First-principles data

crystal & space group & system & functional & remark & result & experiment \\
\hline
RuNi2Si4 & R-3m & - & HSE & - & N(E) within ~0.2 eV of E_F 0.306 states/eV per atom & - \\
Hf5Mn4Ru & No. 123 & - & N12 & - & V/N 15.5 Å³/atom & - \\
FeCo8 & No. 139 & -1% uniaxial strain along [100] & GGA-PBEsol & - & magnetic moment per atom 1.71 μ_B/atom & - \\
Sc2Co3Si & No. 194 & - & GGA-PBEsol & - & ΔH_f -0.67 eV/atom & - \\
In2Ga2Sb3As & R3m & - & PET-OMAD-S (machine-learned potential) & - & shear modulus (VRH average) 22.35 GPa; E_VRH 57.58 GPa; second-order elastic constant C11 76.27 GPa; second-order elastic constant C12 28.76 GPa; second-order elastic constant C13 26.36 GPa; second-order elastic constant C33 92.91 GPa & - \\
InBi & P-6m2 & +1% uniaxial strain along [0001] & rev-vdW-DF2 & - & Fermi-surface average of v_F 9.243 10⁵ m/s & - \\
Ta2VFe3 & R-3m & +1.5% biaxial strain in the (0001) plane & GGA-PBEsol & - & magnetic moment per atom 0.33 μ_B/atom & - \\
Pt2Ga & No. 194 & - & PET-OMat-S (machine-learned potential) & - & lowest zone-center optical phonon frequency (negative if imaginary) 30.49 cm⁻¹ & - \\
copper germanium telluride (Cu2GeTe3) & No. 43 & - & GAM & doubtful: it includes the strain energy of another functional's geometry & ΔH_f 0.02 eV/atom & Cu2GeTe3 (phase not stated): formation enthalpy -92 kJ/mol (298 K, EMF) \\
Mg2RuFeO6 & No. 146 & R3 order with 100% unlike pairs & MGGAC & doubtful: the result may owe much to the strain of another method's geometry & magnetic moment per atom 0.80 μ_B/atom & - \\
MgHg2Te3 & No. 164 & - & r²SCAN & - & N(E) within ~0.2 eV of E_F 0.522 states/eV per atom & - \\
AgCu2GaTe4 & No. 38 & - & r²SCAN & - & density 6.141 g/cm^3; mean distance to the closest neighbouring atom 2.566 Å & - \\
TiVS4 & No. 164 & on the lattice of HfVS4 & MS-B86bl & - & magnetic moment per atom 0.17 μ_B/atom & - \\
Cu2ZnSnS3Se & No. 9 & +1% biaxial strain in the (001) plane & PET-MAD-S 1.6 (machine-learned potential) & - & V/N 21.0 Å³/atom & - \\
Cs2NaVI6 & P-3m1 & - & MS0 & - & degree of spin polarisation around E_F 99.97 %; highest spin moment of any atom 2.016 μ_B & - \\
Pb2Cd2SnSe5 & No. 2 & at 1 GPa & SG4 & - & m_e* 0.30 m0 & - \\
Sr2SBr2 & No. 166 & - & GW (G0W0 from HSE06) & - & calculated band gap 5.92 eV & - \\
IrCoAl2 & No. 123 & - & WC & - & N(E) within ~0.2 eV of E_F 0.320 states/eV per atom; Fermi-surface average of v_F 3.899 10⁵ m/s; degree of spin polarisation around E_F 14.77 %; highest spin moment of any atom 0.258 μ_B & - \\
Ca2CrO3Br & No. 129 & - & rVV10 & not the ground state & hole conductivity effective mass (directional harmonic mean) 2.794 m0; shear modulus (VRH average) 38.38 GPa; E_VRH 94.28 GPa; second-order elastic constant C11 178.7 GPa; second-order elastic constant C12 57.73 GPa; second-order elastic constant C13 27.91 GPa & - \\
TiMoCN & No. 160 & - & r²SCAN & - & N(E) within ~0.2 eV of E_F 0.367 states/eV per atom; Fermi-surface average of v_F 5.506 10⁵ m/s & - \\
SrCd2YTe4 & P2/m & - & r²SCAN & - & Debye temperature Θ_D from the average sound velocity 172.9 K & - \\
HgWO4 & Cmcm & - & PET-OMAD-S (machine-learned potential) & - & lowest zone-center optical phonon frequency (negative if imaginary) -108.4 cm⁻¹ & - \\
Ga2Al8P4Sb5As & No. 5 & - & HSE & - & calculated band gap 1.41 eV & - \\
AgCu & No. 166 & +1.5% uniaxial strain along [0001] & HSE & - & calculated band gap 0.00 eV & - \\
Ni7Sn & No. 187 & -3.6% biaxial strain in the (0001) plane & SCAN+rVV10 & - & N(E) within ~0.2 eV of E_F 0.955 states/eV per atom; degree of spin polarisation around E_F -58.65 %; highest spin moment of any atom 0.750 μ_B & - \\
Cs4RuO4 & No. 12 & - & GGA-PBEsol & - & highest spin moment of any atom 1.243 μ_B & - \\
Fe5Co4Si3 & No. 44 & - & HSE & - & calculated band gap 0.00 eV & - \\
Zr3V & No. 63 & on the lattice of Nb3V & GGA-PBEsol & - & N(E) within ~0.2 eV of E_F 1.302 states/eV per atom & - \\
C16H15 & No. 2 & - & DFT-LDA & doubtful: it includes the strain energy of another functional's geometry & ΔH_f -0.07 eV/atom & - \\
La3Pd4Cu4 & No. 71 & - & HSE & - & calculated band gap 0.00 eV & - \\
TaNb11 & No. 71 & - & r²SCAN & - & unit cell dimension a 4.661 Å; b-axis length 9.385 Å; unit-cell edge length c 9.870 Å; density 9.253 g/cm^3; mean distance to the closest neighbouring atom 2.848 Å; shortest Nb–X distance (X in the first shell) 2.843 Å & - \\
BaRh3Zn2 & P6/mmm & -2.4% biaxial strain in the (0001) plane & PBEsol+DMFT & - & highest long-lived on-site d-electron moment in the paramagnetic (PM) phase 0.156 μ_B; largest instantaneous d-electron local moment 1.099 μ_B; m*/m_band 1.284 & - \\